DFT results

Crystal, System, Theory, Remark, Result
hydroxylated β-Ga2O3(010) surface with 5.8 terminal and 5.8 bridging OH groups per nm², "surface O atom (bonded to 2 Ga, and to Ga of the adsorbate; 1.8 Å below the adsorbate-free surface's top heavy atom) beside the adsorbed product of the step O-GaMe2* + N2O → O-GaMe(OMe)* + N2 (earlier: GaMe3 binds at O-H and loses Me as CH4), surface concentration Γ = 0.73 nm⁻²", r²SCAN ΔSCF on r²SCAN+rVV10 geometries, "its lab check passed, but had no case like this; the product may have lower forms", "O 1s BE (vs. E_vac of the adsorbate-free surface, one-point calibration to experiment) 536.23 eV; ΔEB(O 1s) relative to the substrate line 0.49 eV; O 1s initial-state shift vs. the substrate line 0.38 eV; screening component of the substrate-referenced oxygen 1s binding-energy shift 0.11 eV"
"HfO2(-111) (monoclinic, hydroxylated, 2.3 terminal OH nm⁻² + 2.3 bridging OH nm⁻²)", "O atom (bonded to C; O-C 1.15 Å) of intact adsorbed Cr(CO)6, surface concentration Γ = 0.76 nm⁻²", r²SCAN ΔSCF on r²SCAN+rVV10 geometries, "its lab check passed, but had no case like this; a bond of the surface opens", "O 1s BE (vs. E_vac of the adsorbate-free surface, one-point calibration to experiment) 538.03 eV; ΔEB(O 1s) relative to the substrate line 2.83 eV; O 1s initial-state shift vs. the substrate line 2.07 eV; screening component of the substrate-referenced oxygen 1s binding-energy shift 0.76 eV"
"hydroxylated anatase TiO2(001), with 4.7 terminal OH per nm²", "surface O atom (bonded to Ti, and to Ti of the adsorbate; level with the adsorbate-free surface's top heavy atom; one of 2 alike) beside the adsorbed product of the step O-H* + O-TiI3* → (O)2TiI2* + HI (earlier: TiI4 binds at O-H and loses I as HI), coverage 0.78 per nm²", r²SCAN ΔSCF on r²SCAN+rVV10 geometries, "its lab check passed, but had no case like this; the real surface's full reconstruction is left out; the product may have lower forms", "O 1s BE (vs. E_vac of the adsorbate-free surface, one-point calibration to experiment) 535.96 eV; ΔEB(O 1s) relative to the substrate line 0.30 eV; O 1s initial-state shift vs. the substrate line 0.10 eV; screening component of the substrate-referenced oxygen 1s binding-energy shift 0.20 eV"
(101) surface of α-cristobalite SiO2 with a single-silanol density of 4.9 nm⁻², "O atom (in C4FeO4; bonded to C; O-C 1.14 Å; one of 2 alike) of the adsorbed product of the step Fe(CO)5 → Fe(CO)4* + CO, surface concentration Γ = 0.61 nm⁻²", HSE06 ΔSCF on r²SCAN+rVV10 geometries, "its lab check passed, but had no case like this; the product may have lower forms; less sure, as electrons probably drifted into a level that the hole pulls down", "O 1s BE (vs. E_vac of the adsorbate-free surface, one-point calibration to experiment) 539.26 eV; ΔEB(O 1s) relative to the substrate line 1.31 eV"
"hydroxylated monoclinic ZrO2(-111), with 2.3 terminal OH, 2.3 bridging OH and 2.3 H2O per nm²", "surface O atom (bonded to H and Zr, and to Ga of the adsorbate; level with the adsorbate-free surface's top heavy atom; one of 2 alike) beside the adsorbed product of the step O-H* + GaMe3 → O-GaMe2* + CH4, coverage 0.75 per nm²", r²SCAN ΔSCF on r²SCAN+rVV10 geometries, "its lab check passed, but had no case like this; the product may have lower forms", "O 1s BE (vs. E_vac of the adsorbate-free surface, one-point calibration to experiment) 536.26 eV; ΔEB(O 1s) relative to the substrate line 1.76 eV; O 1s initial-state shift vs. the substrate line 0.46 eV; screening component of the substrate-referenced oxygen 1s binding-energy shift 1.30 eV"
a-Al2O3 (7.2 F/nm²), "surface O atom (bonded to 3 Al, and to Ga of the adsorbate; 2.0 Å below the adsorbate-free surface's top heavy atom) beside intact adsorbed GaEt3, surface concentration Γ = 0.90 nm⁻²", r²SCAN ΔSCF on r²SCAN+rVV10 geometries, "its lab check passed, but had no case like this; one small patch, and a learned potential made the glass; the surface is metastable, as it has a lower form; a bond of the surface opens", "O 1s BE (vs. E_vac of the adsorbate-free surface, one-point calibration to experiment) 538.48 eV; ΔEB(O 1s) relative to the substrate line 0.76 eV; O 1s initial-state shift vs. the substrate line 0.94 eV; screening component of the substrate-referenced oxygen 1s binding-energy shift -0.18 eV"
hydroxyl-covered hexagonal La2O3(0001) bearing 10.0 OH groups per square nanometer, "O atom (in HO2; bonded to O, and to 3 La of the surface) of the adsorbed product of the step OH* + H2O2 → OOH* + H2O, surface concentration Γ = 0.83 nm⁻²", PBEsol ΔSCF on r²SCAN+rVV10 geometries, "its lab check passed, but had no case like this; one of several forms of this termination; the surface is metastable, as it has a lower form; the product may have lower forms; a little less sure, as it converged slowly", "O 1s BE (vs. E_vac of the adsorbate-free surface, one-point calibration to experiment) 535.36 eV"
bare bixbyite In2O3(111), "surface O atom (bonded to 3 In, and to Hf of the adsorbate; 0.2 Å below the adsorbate-free surface's top heavy atom) beside intact adsorbed HfCp(NMe2)3, coverage 0.56 per nm²", PBEsol ΔSCF on r²SCAN+rVV10 geometries, "its lab check passed, but had no case like this; at best metastable, as a reacted form is lower", "O 1s BE (vs. E_vac of the adsorbate-free surface, one-point calibration to experiment) 535.31 eV; ΔEB(O 1s) relative to the substrate line 0.20 eV"